Computed values

crystal  symmetry  case  method  remark  result
PdAu4Ag3  I4/mmm  (100) surface, 10.1 Å film  BEEF-vdW  -  N(E) within ~0.2 eV of EF 0.257 states/eV per atom
trigonal Sr6Rh2Ag  P-31m  (11-20) facet, thickness t = 11.0 Å  hybrid DFT (HSE06)  -  N(E) within ~0.2 eV of EF 0.630 states/eV per atom
orthorhombic Sc5Co2In4  Pbam  (100) facet, thickness t = 7.5 Å  DFT (PBEsol)  -  N(E) within ~0.2 eV of EF 0.748 states/eV per atom
tetragonal Mg4ZrAg5  P4/mmm  (101) facet, thickness t = 12.4 Å  r²SCAN+SOC  doubtful  N(E) within ~0.2 eV of EF 0.445 states/eV per atom
orthorhombic Au2Ag3  Immm  (001) facet, thickness t = 21.5 Å  v2-sregTM  -  N(E) within ~0.2 eV of EF 0.265 states/eV per atom
orthorhombic Sc2ZrNiAu2Al3  Amm2  (010) facet, thickness t = 6.2 Å  hybrid DFT (HSE06)  -  N(E) within ~0.2 eV of EF 0.672 states/eV per atom
Au5Ag4Ge  P4/mmm  (110) surface, 8.2 Å film  DFT (r2SCAN)  -  N(E) within ~0.2 eV of EF 0.322 states/eV per atom
trigonal ordered Hf0.25Ti0.75As0.5P0.5  P3m1  -  hybrid DFT (HSE06)  -  N(E) within ~0.2 eV of EF 0.249 states/eV per atom
Sr4CaZn  P4/mmm  (110) surface, 11.1 Å film  DFT (r2SCAN)  doubtful  N(E) within ~0.2 eV of EF 1.120 states/eV per atom
tetragonal CaCo2P2  I4/mmm  (100) facet, thickness t = 5.7 Å  DFT (PBEsol)  -  N(E) within ~0.2 eV of EF 0.508 states/eV per atom; largest atomic spin magnetic moment 0.000 Bohr magnetons
Ni5Si  -  (010) surface slab, thickness ~11 Å, Cu replacing the outermost Ni atoms  hybrid DFT (HSE06)  -  N(E) within ~0.2 eV of EF 0.453 states/eV per atom
BaRu2As2  -  (101) surface slab, ~8 Å thick, indexed on the ordered crystal's axes, outermost As replaced by Bi  DFT (r2SCAN)  -  N(E) within ~0.2 eV of EF 0.836 states/eV per atom
orthorhombic Pt2Cu  Cmcm  (001) facet, thickness t = 3.9 Å  DFT (PBEsol)  -  N(E) within ~0.2 eV of EF 1.291 states/eV per atom
MnIr2Ni6  P-1  -  r²SCAN+rVV10  not the ground state  N(E) within ~0.2 eV of EF 0.983 states/eV per atom; spin polarization near the Fermi level -40.46 %; largest atomic spin magnetic moment 3.528 Bohr magnetons
HfTaAg  P4/nmm  (001) surface, 9.6 Å film  r²SCAN+D3(BJ)  -  N(E) within ~0.2 eV of EF 1.214 states/eV per atom
rhombohedral AuCrTe2  R-3m  (11-20) facet, thickness t = 3.9 Å  DFT (r2SCAN)  -  N(E) within ~0.2 eV of EF 0.304 states/eV per atom; spin polarization near the Fermi level 100 %; largest atomic spin magnetic moment 3.436 Bohr magnetons